Crystal	Space group	Case	Functional	Result
CrB-type YGe	Cmcm	-3.6% uniaxial strain along [100], other dimensions held	HSE06	DOS near E$_F$ (about ±0.2 eV) 0.415 states/eV per atom; Fermi-surface average of v$_F$ 5.587 10⁵ m/s; uniaxial stress (tension positive) -6.102 GPa
wurtzite gallium nitride	-	+2.4% uniaxial strain along [1-100]	r2SCAN	E$_{strained}$ − E$_{unstrained}$ 5.922 meV/atom; uniaxial stress (tension positive) 7.151 GPa
In4NP3	R3m	+3% biaxial strain in the (0001) plane	BEEF-vdW	calculated energy band gap 0.0 eV
strontium diazenide (SrN$_2$)	C2/c	-	PBEsol	cell volume per atom 15 Å³ per atom